Calculations on CuZnIn2 (P63/mmc) with HSE06 hybrid DFT yield a N(E) within ~0.2 eV of EF of 0.317 states/eV per atom.
With vdW-DF3-opt2, we obtain for MoZn3 (P4/mmm) a N(E) within ~0.2 eV of EF of 0.471 states/eV per atom and a mean Fermi speed of 5.210 10⁵ m/s.
With DFT-LDA, we obtain for LaCr2Si2C (P4/mmm) (-1% uniaxial strain parallel to [001]) a N(E) within ~0.2 eV of EF of 0.695 states/eV per atom, a strain energy of 1.248 meV per atom and a σ_uniaxial (tensile > 0) of -2.835 GPa.
With HSE06 hybrid DFT, we obtain for ZrMo2SiC4 (P3m1) (+1% biaxial strain in the (10-10) plane, other dimensions held) a N(E) within ~0.2 eV of EF of 0.247 states/eV per atom, a strain energy of 3.556 meV per atom and a mean in-plane normal stress in the tension-positive convention of 4.305 GPa.
With mBEEF, we obtain for LaZr2Ir2 (I4/mmm) (at 3 GPa) a N(E) within ~0.2 eV of EF of 0.661 states/eV per atom.
Calculations on Pd5CdP (P4/mmm) (using the Pd5GaP cell parameters) with r2SCAN+rVV10+SOC yield a N(E) within ~0.2 eV of EF of 0.315 states/eV per atom.
With r2SCAN meta-GGA, we obtain for HfPdCu4 (F-43m) a N(E) within ~0.2 eV of EF of 0.450 states/eV per atom.
Calculations on Nb2IrCo3 (R-3m) with DFT (PBEsol) yield a N(E) within ~0.2 eV of EF of 1.542 states/eV per atom, an arithmetic mean of the Voigt and Reuss shear moduli of 129.7 GPa, an E_VRH of 336.1 GPa, an elastic modulus C11 of 462.5 GPa, an elastic modulus C12 of 177.5 GPa and an elastic modulus C13 of 187.1 GPa.
With MS0, we obtain for WNb2Al (P4/mmm) a N(E) within ~0.2 eV of EF of 0.672 states/eV per atom and a mean Fermi speed of 3.226 10⁵ m/s.
With r2SCAN+SOC, we obtain for Zr2BiSb (R3m) (-2.25% [0001] uniaxial strain, lateral dimensions fixed) a N(E) within ~0.2 eV of EF of 0.275 states/eV per atom and a mean Fermi speed of 2.884 10⁵ m/s.
With DFT (PBEsol), we obtain for Ti3MoIr2 (Cmmm) ((001) biaxial strain, ε = -0.5%) a N(E) within ~0.2 eV of EF of 0.444 states/eV per atom, a strain energy of 0.814 meV per atom and a mean in-plane normal stress in the tension-positive convention of -1.624 GPa.
With WC, we obtain for tantalum diarsenide (P4/nmm) a N(E) within ~0.2 eV of EF of 0.353 states/eV per atom.